DFT results

Compound, Symmetry, Case, experiment, Method, Remark, Result
intermetallic LaFe, Cmcm, at the lattice parameters of LaPd, -, HISS, -, magnetic moment 1.10 Bohr magnetons per atom
Li2Ge4O9, Pca21, -, -, r2SCAN, -, formation energy from the elements -1.93 eV atom⁻¹
moly disulfide, P-6m2, under 2 GPa pressure, -, HSE06, -, theoretical band gap 1.44 eV
BaAs2O6, C2/c, -0.75% axial strain in the [001] direction, -, PBEsol, -, theoretical band gap 2.92 eV
cubic perovskite potassium trifluoronickelate, -, "(001) biaxial strain, ε = +1.5%", "unstrained KNiF3 (perovskite, Pm-3m): ordered moment = 2.2 μB (for Ni)", HSE06, -, largest local magnetic moment (spin contribution) 1.765 μ_B
VSn3S4Te4, C2, -, -, PBEsol+DMFT, -, largest persistent d-electron local moment in the paramagnet 1.061 μ_B; largest instantaneous d-shell moment m_inst 2.034 μ_B; m*/m_band 1.710
intermetallic SrCaMg2Ag4, Pmm2, -, -, HSE06, -, theoretical band gap 0.00 eV
PuS, Pm-3m, -, -, r2SCAN, doubtful; without LO-TO splitting, highest phonon wavenumber at q = 0 (without LO–TO splitting) 165 cm^-1
Ga3BN2P2, Pm, -, -, HISS, -, theoretical band gap 0.00 eV
Ag2Se3 (silver selenide), Immm, -, -, r2SCAN+SOC, doubtful: it includes the strain energy of another functional's geometry, formation energy from the elements 0.10 eV atom⁻¹
intermetallic Mg2ZrCu, Cmcm, -, -, r2SCAN, -, mass density 4.426 g cm⁻³; mean nearest-neighbour distance 2.674 Å; unit-cell edge length a 3.441 Å; b 10.52 Å; c 8.430 Å; minimum Cu–neighbor distance d_min 2.665 Å
Sc6RuSe2, P-62m, at 12 GPa, -, AM05, -, DOS near E_F (about ±0.2 eV) 0.893 states/eV per atom
barium boride, Pm-3m, -, formation enthalpy = -79.6 kcal/mol (298 K), PBEsol, -, formation energy from the elements -0.44 eV atom⁻¹
intermetallic Mn4FeNi3, Pmmm, -, -, PBEsol, -, unit-cell edge length a 2.909 Å; b 3.986 Å; c 7.970 Å; mass density 8.117 g cm⁻³; mean nearest-neighbour distance 2.453 Å
intermetallic TaWCo6, Pmm2, "(001) biaxial strain, ε = -2%", -, PBEsol, -, unit-cell edge length a 3.974 Å; b 4.980 Å; c 4.520 Å; mass density 13.34 g cm⁻³; mean nearest-neighbour distance 2.439 Å; shortest center-to-vertex distance in the W coordination polyhedron 2.492 Å
Co3PO8, R-3m, under 20 GPa pressure, -, r2SCAN, -, unit-cell edge length a 5.318 Å; c 12.74 Å; mass density 5.359 g cm⁻³; mean nearest-neighbour distance 1.739 Å; average nearest-neighbor distance at the 6-coordinate P site 1.691 Å
CoPtPd2Si5 (cobalt platinum palladium silicide), P3m1, +1.5% axial strain in the [0001] direction, -, r2SCAN, -, theoretical band gap 0.00 eV
In2Si5 (indium silicide), R-3m, -, -, r2SCAN, -, mass density 4.536 g cm⁻³; mean nearest-neighbour distance 2.677 Å; unit-cell edge length a 4.190 Å; c 26.73 Å; average nearest-neighbor distance at the 14-coordinate Si site 3.013 Å
intermetallic Sc3Sn, Pm-3m, at the lattice parameters of Ti3Sn, -, LDA, -, elastic stiffness constant C44 95.38 GPa; Hill-averaged Poisson ratio 0.324; aggregate compressional wave velocity V_P 6.336 km s⁻¹; transverse sound velocity v_t of the polycrystalline aggregate 3.232 km s⁻¹; Debye characteristic temperature from elastic data 420.6 K
Na2GeMoN4, I-4, -, -, r2SCAN, -, elastic stiffness constant C13 65.24 GPa; elastic stiffness constant C33 101.3 GPa; elastic stiffness constant C44 55.84 GPa; Hill-averaged Poisson ratio 0.276; aggregate compressional wave velocity V_P 5.888 km s⁻¹; transverse sound velocity v_t of the polycrystalline aggregate 3.274 km s⁻¹
Al2Ti2O7, C2/c, +2.25% uniaxial strain along [001], -, r2SCAN, -, strain energy per atom 1.187 meV per atom; stress along the uniaxial loading direction (positive for tension) 1.091 GPa
TaRhCoPt, Pmmm, +0.5% uniaxial strain along [001], -, r2SCAN, -, atomic volume 14.2 Å3/atom
intermetallic Ti4NiRh, P4/mmm, "(001) biaxial strain, ε = -1%", -, r2SCAN, -, atomic volume 14.8 Å3/atom
Pd2PtC2 (palladium platinum carbide), C2, "(010) biaxial strain, ε = -1.5%", -, PBEsol, -, DOS near E_F (about ±0.2 eV) 0.425 states/eV per atom; strain energy per atom 3.096 meV per atom; average in-plane stress (tensile positive) -2.881 GPa
Zr4Se3S, C2, -, -, GFN1-xTB (tight binding), -, G_VRH 29.91 GPa; modulus of elasticity (Hill average) 76.35 GPa; Hill-averaged Poisson ratio 0.276; aggregate compressional wave velocity V_P 3.977 km s⁻¹; transverse sound velocity v_t of the polycrystalline aggregate 2.211 km s⁻¹; Debye characteristic temperature from elastic data 263.6 K
PbSnSe2, P-1, -, -, LDA, -, direction-averaged hole mass m_h (harmonic mean) 0.173 mₑ
intermetallic Mn2CuPdNi2, P4/mmm, under 4 GPa pressure, -, LDA, -, magnetic moment 1.45 Bohr magnetons per atom
Pt3SSe3Te2, Cm, -, -, HISS, -, DOS near E_F (about ±0.2 eV) 0.157 states/eV per atom
Cu2CdGeS2Te2, Fmm2, -, -, PET-MAD-S 1.6+D3(BJ) (machine-learned potential), -, lowest q = 0 optical phonon frequency ν_opt (minus sign if imaginary) 38.11 cm^-1
hafnium dodecaboride, Fm-3m, -, -, PBEsol, -, atomic volume 7.6 Å3/atom
CdAsP, C2, at the lattice parameters of CdSbP, -, r2SCAN, -, theoretical band gap 0.51 eV
MnCoB2 (manganese cobalt boride), Pmc21, -, -, PBEsol, -, unit-cell edge length a 2.997 Å; b 3.954 Å; c 5.276 Å; mass density 7.196 g cm⁻³; mean nearest-neighbour distance 1.956 Å; shortest center-to-vertex distance in the Co coordination polyhedron 2.085 Å